SrTa6O16 (Cm), gap: own, wavelength: 589, thickness: 500 by r2SCAN with independent particles and r2SCANh's gap → variation of the optical absorption onset with polarisation 0.13 eV, absorption coefficient at 589 nm 0.00 per μm, theoretical maximum solar cell efficiency for a film 500 nm thick 0.0 %, ion-clamped dielectric constant within the independent-particle approximation (IPA) 4.57, Abbe number Vd 25.4
Magnéli phase V4O7 by r2SCAN+U with independent particles and r2SCAN+U's gap → variation of the optical absorption onset with polarisation 0.17 eV, ion-clamped dielectric constant within the independent-particle approximation (IPA) 11.36, absorption coefficient at 589 nm 13.77 per μm, theoretical maximum solar cell efficiency for a film 50 nm thick 2.39 %
BaZn2O3 (Immm, No. 71), gap: HSE06, wavelength: 589, thickness: 500 by r2SCAN with independent particles and HSE06's gap → variation of the optical absorption onset with polarisation 0.37 eV, absorption coefficient at 589 nm 0.00 per μm, theoretical maximum solar cell efficiency for a film 500 nm thick 0.3 %, ion-clamped dielectric constant within the independent-particle approximation (IPA) 4.00, Abbe number Vd 29.5
Si2BP (I-42d, No. 122) by r2SCAN with independent particles and G0W0's gap → variation of the optical absorption onset with polarisation 0.34 eV, ion-clamped dielectric constant within the independent-particle approximation (IPA) 9.61, theoretical maximum solar cell efficiency for a film 500 nm thick 1.9 %, absorption coefficient at 589 nm 0.02 per μm